Calculated properties

r2SCAN ΔSCF on r2SCAN+rVV10 geometries run on adsorbate-free Mo (110) facet, surface Mo atom (bonded to H and 10 Mo; level with the adsorbate-free surface's top heavy atom) beside intact adsorbed Ta(NtBu)(NEt2)3, at a coverage of 0.65/nm² (remark: its lab check passed, but had no case like this) finished: Mo 3d5/2 core-level binding energy (CLBE, Fermi-level reference, aligned to one measured peak) = 227.62 eV, Mo 3d5/2 CLS relative to the substrate component = -0.27 eV, Mo 3d5/2 core-level shift excluding final-state screening, relative to the same line of the substrate = -0.15 eV, screening component of the substrate-referenced molybdenum 3d5/2 binding-energy shift = -0.12 eV